Crystal & Case & Functional & Remark & Log10 of the net rate per site in s⁻¹, ignoring competing reactions (150 °C) & Log10 of the net rate per site in s⁻¹, ignoring competing reactions (250 °C) & Log10 of the net rate per site in s⁻¹, ignoring competing reactions (350 °C) \\
\hline
a-Si$_3$N$_4$ surface bearing 4.3 NH$_2$ groups and 4.3 NH groups per nm² & reaction [C5H9O2]* + Ru(tmm)(CO)3 → [C5H9O2]Ru(tmm)(CO)2* + CO (Ru(tmm)(CO)3 = tricarbonyl(trimethylenemethane)ruthenium) at a full inhibitor layer of pivalic acid (bound by tBuCOOH + NH2* → C5H9O2* + NH3; 3.4 per nm²), less one molecule per cell,, 1.16 nm² cell, gas at 10 Pa & transition-state theory on rev-vdW-DF2//r2SCAN+rVV10 & not checked against measurements; its edge-sharing tetrahedra may be unusually reactive; one patch of a glass that a learned potential made; the slab has a lower form; with estimated vibrations & -16.2 & -13.1 & -11.0 \\
amorphous SiO$_2$ with 4.1 OH/nm² & reaction Mo(CO)6 → Mo(CO)5* + CO at a full inhibitor layer of butyl(dimethylamino)dimethylsilane (bound by SiMe2(nBu)(NMe2) + H* → SiC6H15* + C2H7N; 2.1 per nm²), less one molecule per cell,, 1.45 nm² cell, gas at 10 Pa & transition-state theory on rev-vdW-DF2//r2SCAN+rVV10 & not checked against measurements; one patch of a glass that a learned potential made; the slab has a lower form; with estimated vibrations & -12.2 & -9.9 & -8.3 \\
clean Ru(0001) & reaction Ru(tmm)(CO)3 → Ru(tmm)(CO)2* + CO* (Ru(tmm)(CO)3 = tricarbonyl(trimethylenemethane)ruthenium) at a full inhibitor layer of methanesulfonic acid (bound by MeSO3H → CH3SO3* + ½ H2; 5.7 per nm²), 1.57 nm² cell, gas at 10 Pa & transition-state theory on r2SCAN+rVV10 & not checked against measurements; a structure isn't fully relaxed; an inhibitor lifts off the surface, over an unknown barrier; from a constrained structure, not a true saddle; includes a rearrangement of the surface; the final products' energy is unknown; the inhibitors move aside, over an unknown barrier; with estimated vibrations & -54.9 & -44.6 & -37.6 \\
amorphous Al$_2$O$_3$ with 7.2 OH/nm² & reaction O-H* + AlMe3 → O-AlMe2* + CH4 (AlMe3 = trimethylaluminium) at a full inhibitor layer of (dimethylamino)trimethylsilane (bound by SiMe3(NMe2) + H* → SiC3H9* + C2H7N; 2.7 per nm²), 1.11 nm² cell, gas at 10 Pa & transition-state theory on ωB97M-V//r2SCAN+rVV10 & not checked against measurements; one patch of a glass that a learned potential made; the slab has a lower form; with estimated vibrations & 1.0 & 0.4 & -0.1 \\
bare W(110) & reaction HfCl4 → HfCl3* + Cl* at a full inhibitor layer of butyltrihydroxysilane (bound by Si(nBu)(OH)3 → SiC4H11O3* + ½ H2; 5.4 per nm²), less one molecule per cell,, 1.48 nm² cell, gas at 10 Pa & transition-state theory on r2SCAN+rVV10 & not checked against measurements; from a constrained structure, not a true saddle; the final products' energy is unknown; the inhibitors move aside, over an unknown barrier; the reference layer relaxed to a lower form; the top may be a constrained point on the way into the layer; with estimated vibrations & -20.9 & -17.1 & -14.5 \\